We ran PBEsol + Boltzmann transport with a constant relaxation time on Ti$_{2}$InN [P6$_{3}$/mmc] (r2SCAN structure) (remark: the same calculation in r2SCAN missed its lab check on Hall coefficients for a constant mean free path) and found that its initial slope dρ_H/dB of the ordinary Hall resistivity for B ∥ a at 295 K (negative if electron-like) is -10.8 ×10⁻¹⁰ m³/C, its normal Hall coefficient at 295 K in a weak magnetic field parallel to c (negative for n-type conduction) is -9.58 ×10⁻¹⁰ m³/C and its ordinary R$_{H}$ at 295 K (low-field limit, directional average, negative if electron-like) is -10.4 ×10⁻¹⁰ m³/C.
When ScCu2Si2 [I4/mmm] (r2SCAN structure) is calculated with PBEsol + Boltzmann transport with a constant relaxation time (remark: the same calculation in r2SCAN missed its lab check on Hall coefficients for a constant mean free path), the initial slope dρ_H/dB of the ordinary Hall resistivity for B ∥ a at 295 K (negative if electron-like) is 2.53 ×10⁻¹⁰ m³/C, the normal Hall coefficient at 295 K in a weak magnetic field parallel to c (negative for n-type conduction) is 0.534 ×10⁻¹⁰ m³/C and the ordinary R$_{H}$ at 295 K (low-field limit, directional average, negative if electron-like) is 1.86 ×10⁻¹⁰ m³/C.
When alpha-WB [I4$_{1}$/amd] (r2SCAN structure) is calculated with r2SCAN + Boltzmann transport with a constant relaxation time (remark: this method missed its lab check on Hall coefficients for a constant mean free path), the initial slope dρ_H/dB of the ordinary Hall resistivity for B ∥ a at 295 K (negative if electron-like) is -1.20 ×10⁻¹⁰ m³/C, the normal Hall coefficient at 295 K in a weak magnetic field parallel to c (negative for n-type conduction) is -0.457 ×10⁻¹⁰ m³/C and the ordinary R$_{H}$ at 295 K (low-field limit, directional average, negative if electron-like) is -0.951 ×10⁻¹⁰ m³/C.
When antiperovskite La$_{3}$PbC (r2SCAN structure) is calculated with r2SCAN with spin–orbit coupling + Boltzmann transport with a constant mean free path (remark: the same calculation in r2SCAN missed its lab check), the ordinary R$_{H}$ (295 K, B → 0) is -7.25 ×10⁻¹⁰ m³/C.
We ran HSE06 + Boltzmann transport with a constant mean free path on NbVP [Pnma] (r2SCAN structure, axes b < a < c) (remark: the same calculation in r2SCAN missed its lab check) and found that its initial slope dρ_H/dB of the ordinary Hall resistivity for B ∥ a at 295 K (negative if electron-like) is -2.79 ×10⁻¹⁰ m³/C, its initial slope dρ_H/dB of the ordinary Hall resistivity for B ∥ b at 295 K (negative if electron-like) is -0.921 ×10⁻¹⁰ m³/C, its normal Hall coefficient at 295 K in a weak magnetic field parallel to c (negative for n-type conduction) is -1.13 ×10⁻¹⁰ m³/C and its ordinary R$_{H}$ at 295 K (low-field limit, directional average, negative if electron-like) is -1.61 ×10⁻¹⁰ m³/C.
We ran HSE06 + Boltzmann transport with a constant relaxation time on Re7B3 [P63mc] (r2SCAN structure) (remark: the same calculation in r2SCAN missed its lab check on Hall coefficients for a constant mean free path; a component's sign depends on the scattering that is assumed) and found that its initial slope dρ_H/dB of the ordinary Hall resistivity for B ∥ a at 295 K (negative if electron-like) is -0.917 ×10⁻¹⁰ m³/C, its normal Hall coefficient at 295 K in a weak magnetic field parallel to c (negative for n-type conduction) is -4.65 ×10⁻¹⁰ m³/C and its ordinary R$_{H}$ at 295 K (low-field limit, directional average, negative if electron-like) is -2.16 ×10⁻¹⁰ m³/C.
We ran r2SCAN with spin–orbit coupling + Boltzmann transport with a constant mean free path on CaMgPb [Pnma] (r2SCAN structure, axes b < a < c) (remark: the same calculation in r2SCAN missed its lab check; its Fermi surface is small, so slight doping could change this greatly) and found that its initial slope dρ_H/dB of the ordinary Hall resistivity for B ∥ a at 295 K (negative if electron-like) is -56.2 ×10⁻¹⁰ m³/C, its initial slope dρ_H/dB of the ordinary Hall resistivity for B ∥ b at 295 K (negative if electron-like) is -20.1 ×10⁻¹⁰ m³/C, its normal Hall coefficient at 295 K in a weak magnetic field parallel to c (negative for n-type conduction) is -1.75 ×10⁻¹⁰ m³/C and its ordinary R$_{H}$ at 295 K (low-field limit, directional average, negative if electron-like) is -26.0 ×10⁻¹⁰ m³/C.
When La$_{4}$RuCd [F$\bar{4}$3m] (r2SCAN structure) is calculated with PBEsol + Boltzmann transport with a constant relaxation time (remark: the same calculation in r2SCAN missed its lab check on Hall coefficients for a constant mean free path), the ordinary R$_{H}$ (295 K, B → 0) is -22.2 ×10⁻¹⁰ m³/C.
When L12 Pt3Sn [Pm-3m] (r2SCAN structure) is calculated with LAK + Boltzmann transport with a constant relaxation time (remark: the same calculation in r2SCAN missed its lab check on Hall coefficients for a constant mean free path; the lattice has imaginary phonons at 295 K in one or more functionals; the mean Hall coefficient's sign depends on the scattering that is assumed), the ordinary R$_{H}$ (295 K, B → 0) is -6.69 ×10⁻¹⁰ m³/C.
When ReAl$_{12}$ [Im$\bar{3}$] (r2SCAN structure) is calculated with r2SCAN with spin–orbit coupling + Boltzmann transport with a constant relaxation time (remark: the same calculation in r2SCAN missed its lab check on Hall coefficients for a constant mean free path), the ordinary R$_{H}$ (295 K, B → 0) is 8.53 ×10⁻¹⁰ m³/C.
We ran HSE06 + Boltzmann transport with a constant relaxation time on CaAg$_{2}$Ge$_{2}$ [I4/mmm] (r2SCAN structure) (remark: the same calculation in r2SCAN missed its lab check on Hall coefficients for a constant mean free path; the mean Hall coefficient's sign depends on the scattering that is assumed) and found that its initial slope dρ_H/dB of the ordinary Hall resistivity for B ∥ a at 295 K (negative if electron-like) is -1.46 ×10⁻¹⁰ m³/C, its normal Hall coefficient at 295 K in a weak magnetic field parallel to c (negative for n-type conduction) is -0.421 ×10⁻¹⁰ m³/C and its ordinary R$_{H}$ at 295 K (low-field limit, directional average, negative if electron-like) is -1.11 ×10⁻¹⁰ m³/C.
When Zr$_{3}$Pd$_{4}$ [R$\bar{3}$] (r2SCAN structure) is calculated with r2SCAN with spin–orbit coupling + Boltzmann transport with a constant relaxation time (remark: the same calculation in r2SCAN missed its lab check on Hall coefficients for a constant mean free path; a component's sign depends on the scattering that is assumed), the initial slope dρ_H/dB of the ordinary Hall resistivity for B ∥ a at 295 K (negative if electron-like) is 3.04 ×10⁻¹⁰ m³/C, the normal Hall coefficient at 295 K in a weak magnetic field parallel to c (negative for n-type conduction) is -2.10 ×10⁻¹⁰ m³/C and the ordinary R$_{H}$ at 295 K (low-field limit, directional average, negative if electron-like) is 1.33 ×10⁻¹⁰ m³/C.
When LaIrGe$_{3}$ [I4mm] (r2SCAN structure) is calculated with HSE06 + Boltzmann transport with a constant relaxation time (remark: the same calculation in r2SCAN missed its lab check on Hall coefficients for a constant mean free path), the initial slope dρ_H/dB of the ordinary Hall resistivity for B ∥ a at 295 K (negative if electron-like) is 2.13 ×10⁻¹⁰ m³/C, the normal Hall coefficient at 295 K in a weak magnetic field parallel to c (negative for n-type conduction) is 3.85 ×10⁻¹⁰ m³/C and the ordinary R$_{H}$ at 295 K (low-field limit, directional average, negative if electron-like) is 2.71 ×10⁻¹⁰ m³/C.
When CaCu$_{5}$ [P6/mmm] (r2SCAN structure) is calculated with PBEsol + Boltzmann transport with a constant relaxation time (remark: the same calculation in r2SCAN missed its lab check on Hall coefficients for a constant mean free path), the initial slope dρ_H/dB of the ordinary Hall resistivity for B ∥ a at 295 K (negative if electron-like) is -0.054 ×10⁻¹⁰ m³/C, the normal Hall coefficient at 295 K in a weak magnetic field parallel to c (negative for n-type conduction) is -2.19 ×10⁻¹⁰ m³/C and the ordinary R$_{H}$ at 295 K (low-field limit, directional average, negative if electron-like) is -0.766 ×10⁻¹⁰ m³/C.
When Y$_{3}$NiAl$_{3}$Ge$_{2}$ [P$\bar{6}$2m] (r2SCAN structure) is calculated with r2SCAN + Boltzmann transport with a constant mean free path (remark: this method missed its lab check; a component's sign depends on the scattering that is assumed; the bands' parts of the mean Hall coefficient nearly cancel, so unequal scattering could change even its sign), the initial slope dρ_H/dB of the ordinary Hall resistivity for B ∥ a at 295 K (negative if electron-like) is -0.419 ×10⁻¹⁰ m³/C, the normal Hall coefficient at 295 K in a weak magnetic field parallel to c (negative for n-type conduction) is -1.25 ×10⁻¹⁰ m³/C and the ordinary R$_{H}$ at 295 K (low-field limit, directional average, negative if electron-like) is -0.695 ×10⁻¹⁰ m³/C.
We ran RPBE + Boltzmann transport with electron-phonon scattering on alpha-Ti [P6$_{3}$/mmc] (remark: the same calculation in r2SCAN missed its lab check on Hall coefficients for a constant mean free path; the lattice has imaginary phonons at 295 K in one or more functionals) and found that its initial slope dρ_H/dB of the ordinary Hall resistivity for B ∥ a at 295 K (negative if electron-like) is -1.06 ×10⁻¹⁰ m³/C, its normal Hall coefficient at 295 K in a weak magnetic field parallel to c (negative for n-type conduction) is 1.45 ×10⁻¹⁰ m³/C, its ordinary R$_{H}$ at 295 K (low-field limit, directional average, negative if electron-like) is -0.225 ×10⁻¹⁰ m³/C and its phonon-limited μ$_{H}$ at 295 K (from directional averages) is 0.50 cm²/(V s).
When Pt3O4 [Pm-3n] (r2SCAN structure) is calculated with HSE06 + Boltzmann transport with a constant mean free path (remark: the same calculation in r2SCAN missed its lab check), the ordinary R$_{H}$ (295 K, B → 0) is 0.977 ×10⁻¹⁰ m³/C.
We ran RPBE + Boltzmann transport with electron-phonon scattering on 4H-Ag (remark: the same calculation in r2SCAN missed its lab check on Hall coefficients for a constant mean free path) and found that its initial slope dρ_H/dB of the ordinary Hall resistivity for B ∥ a at 295 K (negative if electron-like) is -1.09 ×10⁻¹⁰ m³/C, its normal Hall coefficient at 295 K in a weak magnetic field parallel to c (negative for n-type conduction) is -0.899 ×10⁻¹⁰ m³/C, its ordinary R$_{H}$ at 295 K (low-field limit, directional average, negative if electron-like) is -1.03 ×10⁻¹⁰ m³/C and its phonon-limited μ$_{H}$ at 295 K (from directional averages) is 44 cm²/(V s).
When Hf$_{2}$Ni [I4/mcm] (r2SCAN structure) is calculated with PBEsol + Boltzmann transport with a constant relaxation time (remark: the same calculation in r2SCAN missed its lab check on Hall coefficients for a constant mean free path; a component's sign depends on the scattering that is assumed), the initial slope dρ_H/dB of the ordinary Hall resistivity for B ∥ a at 295 K (negative if electron-like) is -0.811 ×10⁻¹⁰ m³/C, the normal Hall coefficient at 295 K in a weak magnetic field parallel to c (negative for n-type conduction) is -2.92 ×10⁻¹⁰ m³/C and the ordinary R$_{H}$ at 295 K (low-field limit, directional average, negative if electron-like) is -1.51 ×10⁻¹⁰ m³/C.
When Lu$_{4}$Ru$_{7}$Ge$_{6}$ [Im$\bar{3}$m] (r2SCAN structure) is calculated with r2SCAN + Boltzmann transport with a constant relaxation time (remark: this method missed its lab check on Hall coefficients for a constant mean free path; the mean Hall coefficient's sign depends on the scattering that is assumed), the ordinary R$_{H}$ (295 K, B → 0) is -7.05 ×10⁻¹⁰ m³/C.
When tetragonal SrSi$_{2}$ (r2SCAN structure) is calculated with HSE06 + Boltzmann transport with a constant relaxation time (remark: the same calculation in r2SCAN missed its lab check on Hall coefficients for a constant mean free path; a component's sign depends on the scattering that is assumed), the initial slope dρ_H/dB of the ordinary Hall resistivity for B ∥ a at 295 K (negative if electron-like) is 3.80 ×10⁻¹⁰ m³/C, the normal Hall coefficient at 295 K in a weak magnetic field parallel to c (negative for n-type conduction) is 0.502 ×10⁻¹⁰ m³/C and the ordinary R$_{H}$ at 295 K (low-field limit, directional average, negative if electron-like) is 2.70 ×10⁻¹⁰ m³/C.
We ran r2SCAN + Boltzmann transport with a constant mean free path on Ba$_{2}$MgIr$_{4}$Ge$_{4}$ [Cmcm] (r2SCAN structure, axes b < a < c) (remark: this method missed its lab check; a component's sign depends on the scattering that is assumed; so anisotropic that a polycrystal's value can lie far from the mean) and found that its initial slope dρ_H/dB of the ordinary Hall resistivity for B ∥ a at 295 K (negative if electron-like) is 8.68 ×10⁻¹⁰ m³/C, its initial slope dρ_H/dB of the ordinary Hall resistivity for B ∥ b at 295 K (negative if electron-like) is 7.83 ×10⁻¹⁰ m³/C, its normal Hall coefficient at 295 K in a weak magnetic field parallel to c (negative for n-type conduction) is 11.7 ×10⁻¹⁰ m³/C and its ordinary R$_{H}$ at 295 K (low-field limit, directional average, negative if electron-like) is 9.40 ×10⁻¹⁰ m³/C.
When ZrCuSi$_{2}$ [P4/nmm] (r2SCAN structure) is calculated with r2SCAN with spin–orbit coupling + Boltzmann transport with a constant relaxation time (remark: the same calculation in r2SCAN missed its lab check on Hall coefficients for a constant mean free path), the initial slope dρ_H/dB of the ordinary Hall resistivity for B ∥ a at 295 K (negative if electron-like) is 4.89 ×10⁻¹⁰ m³/C, the normal Hall coefficient at 295 K in a weak magnetic field parallel to c (negative for n-type conduction) is 0.408 ×10⁻¹⁰ m³/C and the ordinary R$_{H}$ at 295 K (low-field limit, directional average, negative if electron-like) is 3.40 ×10⁻¹⁰ m³/C.
When WBe$_{12}$ [I4/mmm] (r2SCAN structure) is calculated with HSE06 + Boltzmann transport with a constant mean free path (remark: the same calculation in r2SCAN missed its lab check; a component's sign depends on the scattering that is assumed), the initial slope dρ_H/dB of the ordinary Hall resistivity for B ∥ a at 295 K (negative if electron-like) is -0.737 ×10⁻¹⁰ m³/C, the normal Hall coefficient at 295 K in a weak magnetic field parallel to c (negative for n-type conduction) is -1.77 ×10⁻¹⁰ m³/C and the ordinary R$_{H}$ at 295 K (low-field limit, directional average, negative if electron-like) is -1.08 ×10⁻¹⁰ m³/C.